Computed values

Formula & Space group & Case & Functional & Mean nearest-neighbour distance [Å] & Smallest first-neighbour distance of oxygen [Å] & Maximum first-shell bond length around oxygen [Å] \\
\hline
Sc$_{2}$TaVO$_{8}$ & I$\bar{4}$ & +3% equibiaxial strain in (001), other strain components zero & r²SCAN & 1.886 & 1.741 & 2.227 \\